Simulation summary

Formula; Space group; System; Functional; Magnetization M [μ_B/atom]
Mn3FePd4; P2/m, no. 10; +1% biaxial strain in (001), no Poisson relaxation; PBEsol; 2.03